{"compound": "SiH2/Si(100)-p(2×2), clean surface with buckled dimers", "system": "coverage 0.85 per nm², intact", "method": "r2SCAN+rVV10", "surface deformation energy [eV]": 0.44, "E(adsorbate in adsorbed geometry) − E(relaxed free adsorbate) [eV]": 0.31, "interaction energy of adsorbate and substrate frozen in their adsorbed geometries [eV]": -4.50, "nonlocal correlation contribution to the adsorption energy (dispersion) [eV]": -0.13, "change in zero-point energy upon adsorption [eV]": 0.14, "highest harmonic wavenumber of the adsorbate [cm-1]": 2223}
{"compound": "ruthenium monoaluminide (RuAl)", "space_group": "Pm-3m", "system": "suspended (100)-oriented film, 0.75 nm in thickness,, 5 atomic layers, both faces Al-terminated, 300 K, current along [010]", "method": "PBEsol on rescaled r2SCAN geometries", "remark": "not checked against measurements", "G_ball/W (ΔEF = -0.2 eV) [G₀/nm]": 6.27, "G_ball/W (ΔEF = -0.1 eV) [G₀/nm]": 5.55, "G_ball/W (ΔEF = +0.1 eV) [G₀/nm]": 4.61, "G_ball/W (ΔEF = +0.2 eV) [G₀/nm]": 4.39}
{"compound": "Σ3 (112) symmetric tilt grain boundary about the [1-10] axis in CsCl-type NiAl, with Ta substituting for Al", "system": "1.24 solute atoms per nm²", "method": "PBEsol", "remark": "not checked against measurements", "segregation energy from the same sort of site in bulk NiAl (negative if bound) at the most stable site [eV]": -0.06}
{"compound": "relaxed-Si0.5Ge0.5(001)/SiO2 heterostructure", "system": "Si atom (bonded to 2 O at 1.62 to 1.65 Å, 1 Si at 2.37 Å and 1 Ge at 2.44 Å; 1.0 Å into the Si0.5Ge0.5 from the interface) in a stack", "method": "PBEsol ΔSCF on HSE06 geometries", "remark": "atoms' shifts narrowly missed their lab check; one small model of the interface; the alloy is an ordered stand-in; the frozen core made Si's shifts 12% too large in test molecules", "ΔBE(Si 2p) vs. the Si0.5Ge0.5 interior mean [eV]": 1.74, "Si 2p BE shift due to initial-state effects, relative to the average BE inside the Si0.5Ge0.5 [eV]": 1.10, "final-state contribution to the Si 2p core-level shift relative to the mean line inside the Si0.5Ge0.5 [eV]": 0.64}
{"compound": "pristine Cu(111)", "system": "(cyclopentadienyl)tris(dimethylamido)hafnium adsorbed on a full inhibitor layer of iodoethane (bound by EtI → C2H5* + I*; 2.7 per nm²), 1.48 nm² cell", "method": "optB88-vdW//r2SCAN+rVV10", "remark": "not checked against measurements", "molecular E_ads, negative for exothermic adsorption [eV]": -0.96}
{"compound": "non-crystalline Ga-Zn oxide of metal composition Ga:Zn = 2:1", "system": "Zn atom (bonded to 4 O and 1 H; to 5 O without the defect; 1.81 Å from the defect) at interstitial H (charge -1; as H on metal; nearest metals Zn at 1.7 Å, Zn at 1.8 Å, Zn at 1.9 Å, Ga at 3.1 Å and Ga at 3.5 Å)", "method": "HSE06 on r2SCAN geometries", "remark": "such values missed their lab check; a learned potential made the glass; usually not the lowest form at this charge; includes a lasting rearrangement of the glass", "⁶⁷Zn C_Q [MHz]": -15.3}
{"compound": "HF adsorbed on bare bixbyite In2O3(111)", "system": "coverage 0.56 per nm², intact", "method": "rev-vdW-DF2//r2SCAN+rVV10", "remark": "not checked against measurements; at best metastable, as a reacted form is lower in r2SCAN+rVV10", "adsorption energy, negative when adsorption is favourable [eV]": -0.22}
{"compound": "nitrogen substituting for oxygen in amorphous InGaZnO4 generated with a cooling rate of 270 K/ps", "system": "at an O site originally bonded to Ga at 1.87 Å, Zn at 2.03 Å, Zn at 2.05 Å, In at 2.26 Å", "method": "HSE06 (relaxed in HSE06)", "remark": "a learned potential made the glass; not checked against measurements, and a related check on crystals missed; the RPA puts such levels lower in energy; one site in one model", "E_CBM - E(1+/1-) [eV]": 1.12}
{"compound": "Ru(0001) surface with a 1/4 ML p(2×2) oxygen adlayer in hcp hollow sites", "system": "C atom (in C9H9O3Ru; bonded to 2 H, C and Ru; C-C 1.43 Å, C-Ru 2.23 Å) of the adsorbed product of the step Ru(dmbd)(CO)3 → C9H9O3Ru* + H* (Ru(dmbd)(CO)3 dissociates at a C-H bond of one of the diene's methyls; dmbd = 2,3-dimethylbutadiene), coverage 0.99 per nm²", "method": "PBEsol ΔSCF on r2SCAN+rVV10 geometries", "remark": "not checked against measurements; the product may have lower forms", "core-level C 1s binding-energy shift (relative to C bonded to 2 H, C and Ru in gaseous Ru(dmbd)(CO)3, after adding the adsorbate-free surface's work function) [eV]": -1.15}
{"compound": "bare TiN(100) surface", "system": "Si2Cl6 adsorbed, 1.16 nm² cell", "method": "r2SCAN+rVV10", "remark": "not checked against measurements; the adsorbed molecule has a nearly broken bond", "molecular E_ads, negative for exothermic adsorption [eV]": -3.07}
{"compound": "non-crystalline In-Ga oxide of metal composition In:Ga = 1:1", "system": "Ga atom (bonded to 6 O; 3.29 Å from the defect) at an O vacancy holding one H (charge +1; as H on metal; the missing O was bonded to 1 In and 2 Ga; nearest metals Ga at 1.8 Å, In at 2.0 Å, Ga at 2.7 Å, Ga at 3.0 Å and In at 3.2 Å)", "method": "LAK on r2SCAN geometries", "remark": "such values missed their lab check; a learned potential made the glass", "C_Q (e²qQ/h) of ⁷¹Ga [MHz]": -12.8}
{"compound": "Cu–In pair (neutral atoms, isolated)", "system": "lowest electronic state found, relative to the separate atoms", "method": "scalar-relativistic CCSD(T)", "remark": "not checked against measurements", "two-body interaction energy at 1.6 Å separation [eV]": 9.202, "two-body interaction energy at 1.8 Å separation [eV]": 2.425, "two-body interaction energy at 2 Å separation [eV]": -0.468, "two-body interaction energy at 2.2 Å separation [eV]": -1.648}
{"compound": "reaction Al(C2H5)2(Cp)* → Al(C2H5)2* + (Cp)* on Al-terminated γ-TiAl(110)", "method": "r2SCAN+rVV10//rev-vdW-DF2", "remark": "the same calculation in rev-vdW-DF2 missed its lab check; no saddle was found on the path; the slab's lower magnetic state isn't used; a reactant or product has no intact minimum; further bonds break past the saddle", "Ea along the proposed path (from the adsorbed reactant) [eV]": 0.27, "E_max of the proposed path vs. gas-phase reactant [eV]": -1.04}
{"compound": "opening of the adsorbed cyclo[CCCHCHCH] ring into CHCHCHCC* on Si-terminated CoSi2(111)", "method": "rev-vdW-DF2", "r‡(C–C), breaking bond [Å]": 2.51, "TS imaginary mode frequency with a frozen slab (absolute value) [cm-1]": 291, "net adsorbate charge at the transition state from Bader analysis [e]": -2.00, "ZPE correction to the forward barrier [eV]": -0.09}
{"compound": "a-InGaZnO (In:Ga:Zn = 4:2:3)", "system": "In atom (bonded to 5 O; 3.84 Å from the defect) at interstitial H (charge -1; as H on metal; nearest metals Zn at 1.6 Å, Zn at 2.0 Å, Ga at 2.5 Å, In at 3.2 Å and In at 3.2 Å)", "method": "r2SCAN", "remark": "such values missed their lab check, which had only other elements; a learned potential made the glass; usually not the lowest form at this charge; the sign means little, as η is near 1", "C_Q(¹¹⁵In) [MHz]": 89, "asymmetry parameter of the nuclear quadrupole interaction": 0.93}
{"compound": "gas-phase ion-pair formation e⁻ + Se(NHMe)2 → Se(NHMe)⁻ + NHMe⁺ (rearranged) + e⁻", "method": "PBE0-D3(BJ)//ωB97X-D3(BJ)", "remark": "not checked against measurements", "thermochemical threshold Eth(0 K) [eV]": 6.85}